DFT results

Calculations on the H interstitial near the SiO2/Si(001) interface (model 3) (5.6 Å into the amorphous SiO2 from interface 1, bonded to 1 O at charge +1, bonded to 1 Si at charge -1) with hybrid DFT (HSE06) (remark: one site in one model; shallow levels aren't counted; its depth differs with its charge) yield a stable charge state q for EF = EV (Si) of 1 e and a q at EF = E_CBM of Si of -1 e.